Computed values

| Formula | Space group | System | Functional | Calculated electronic band gap [eV] | experiment |
|---|---|---|---|---|---|
| Ti6NbN7 | R-3m | at 6 GPa | PBE | 0.0 | - |
| SnReS2Te2 | Pmn21 | - | rev-vdW-DF2 | 0.0 | - |
| corundum-type gallium sesquioxide | - | - | HSE06@PBE | 4.4 | band gap = 5.1 eV (α, corundum) |
| Ga8P3As2Sb3 | Pm | +2.4% (100) biaxial strain | PBE | 0.0 | - |